SiH3N(CH3)2 adsorbed on the Cl-precovered (8.0 nm⁻²), Si-terminated (112) surface of tetragonal WSi2, surface cell area 1.24 nm² by rev-vdW-DF2 (remark: the surface itself rearranges; the layer has a lower arrangement that the search missed; may include a further rebuilding of the surface) -> d(C–N) in the adsorbate 1.45 Å, d(N–Si) in the adsorbate 1.74 Å, longest intra-adsorbate Si-H bond length 1.50 Å
SiH3N(CH3)2 adsorbed on silicon-terminated CoSi2(111) with a precoverage of 3.4 ethylcyclopentadienyl per nm², surface cell area 1.49 nm² by rev-vdW-DF2 (remark: the layer has a lower arrangement that the search missed) -> d(C–N) in the adsorbate 1.45 Å, d(N–Si) in the adsorbate 1.73 Å, longest intra-adsorbate Si-H bond length 1.50 Å